[GGA-PBEsol] ordered In0.5Ga0.5N [Cm, #8]: longitudinal speed of sound in a polycrystal = 6.210 km/s, transverse speed of sound in a polycrystal = 3.347 km/s, elastic Debye temperature = 469.1 K
[GGA-PBEsol] Ba2ZrPdO6 [Fm-3m]: longitudinal speed of sound in a polycrystal = 6.493 km/s, transverse speed of sound in a polycrystal = 3.711 km/s, elastic Debye temperature = 516.2 K
[GGA-PBEsol] Co2Al2GaSi [Imma]: longitudinal speed of sound in a polycrystal = 6.364 km/s, transverse speed of sound in a polycrystal = 3.387 km/s, elastic Debye temperature = 474.3 K
[MACE-MPA-0 (machine-learned potential)] Nb2VMo [Fm-3m, #225]: longitudinal speed of sound in a polycrystal = 5.259 km/s, transverse speed of sound in a polycrystal = 1.913 km/s, elastic Debye temperature = 254.0 K
[GGA-PBEsol] Hf3Zr5S4 [Cm]: longitudinal speed of sound in a polycrystal = 5.061 km/s, transverse speed of sound in a polycrystal = 2.575 km/s, elastic Debye temperature = 320.0 K
[EAM (force field)] Ta5Mo3 [Im-3m, #229]: longitudinal speed of sound in a polycrystal = 4.677 km/s, transverse speed of sound in a polycrystal = 2.360 km/s, elastic Debye temperature = 306.3 K
[GGA-PBEsol] ordered Mg0.25Cd0.25Hg0.5S [Pm, #6]: longitudinal speed of sound in a polycrystal = 3.787 km/s, transverse speed of sound in a polycrystal = 1.702 km/s, elastic Debye temperature = 196.9 K
[PET-OMAD-S (machine-learned potential)] LaRhTe [F-43m, #216]: longitudinal speed of sound in a polycrystal = 4.297 km/s, transverse speed of sound in a polycrystal = 2.191 km/s, elastic Debye temperature = 250.8 K
[PET-OMat-S (machine-learned potential)] ScRuCoIn [F-43m, #216]: longitudinal speed of sound in a polycrystal = 5.097 km/s, transverse speed of sound in a polycrystal = 2.667 km/s, elastic Debye temperature = 352.3 K
[SevenNet-0 (machine-learned potential)] BaIn2 [Fd-3m, #227]: longitudinal speed of sound in a polycrystal = 2.626 km/s, transverse speed of sound in a polycrystal = 1.249 km/s, elastic Debye temperature = 130.1 K
[GGA-PBEsol] TiNbMo [Imma, #74]: longitudinal speed of sound in a polycrystal = 5.789 km/s, transverse speed of sound in a polycrystal = 2.755 km/s, elastic Debye temperature = 356.9 K
[GGA-PBEsol] ordered AgAl0.5Ga0.5S2 [I-4, #82]: longitudinal speed of sound in a polycrystal = 4.815 km/s, transverse speed of sound in a polycrystal = 2.201 km/s, elastic Debye temperature = 268.6 K
[HSE] Sc4Zr2In2ON [I4/mmm, #139]: longitudinal speed of sound in a polycrystal = 5.911 km/s, transverse speed of sound in a polycrystal = 3.284 km/s, elastic Debye temperature = 418.1 K
[GGA-PBEsol] NbVW [Imma, #74]: longitudinal speed of sound in a polycrystal = 5.551 km/s, transverse speed of sound in a polycrystal = 2.789 km/s, elastic Debye temperature = 370.1 K
[GGA-PBEsol] Ta2WN3 [Cm]: longitudinal speed of sound in a polycrystal = 6.603 km/s, transverse speed of sound in a polycrystal = 3.821 km/s, elastic Debye temperature = 578.1 K
[GGA-PBEsol] Ag3C3N3Te2S [Cm, #8] (remark: doubtful: it relaxed to a cell whose proportions differ from the given one's by over 8%): longitudinal speed of sound in a polycrystal = 3.221 km/s, transverse speed of sound in a polycrystal = 1.417 km/s, elastic Debye temperature = 161.2 K